With ωB97M-V//r2SCAN+rVV10, we obtain for the etch step (*CH2)2(*O)SiF + HF(g) → (*CH2)(*O)SiF2 + *CH3 (HF breaking the Si-C back bond; CH2 in place of two of the site's O neighbours) on α-cristobalite SiO2(101) with 4.9 single silanols per nm² (1.63 nm² cell) (remark: r2SCAN+rVV10 missed its lab check on barriers) an activation energy from the adsorbed state of 2.33 eV, a saddle-point energy relative to the separated reactants of 1.71 eV and a backward reaction barrier of 2.68 eV.
Calculations on the reaction PH3(g) → PH2* + H* (dissociative adsorption) at neighbouring atoms of two dimers in one row (bare Ge and bare Ge) on clean Si(001)-2x1 (2.36 nm² surface cell) with RPBE//r2SCAN+rVV10 (remark: r2SCAN+rVV10 missed its lab check on barriers; a higher saddle may lie on the way; the adsorbed state is at another site; the path was followed in a higher electronic state) yield an activation energy from the adsorbed state of 1.11 eV.
Calculations on the reaction Mo(MeCp)(CO)2(NO) → Mo(MeCp)(CO)(NO)* + CO (Mo(MeCp)(CO)2(NO) = dicarbonyl(methylcyclopentadienyl)(nitrosyl)molybdenum) on H-terminated Si(100)-(2×1), one H per surface dimer atom (1.18 nm² supercell) with r2SCAN+rVV10 (remark: this method missed its lab check on barriers) yield an activation barrier from the adsorbed state of 1.48 eV and a ΔE‡ relative to the separated reactants of 0.91 eV.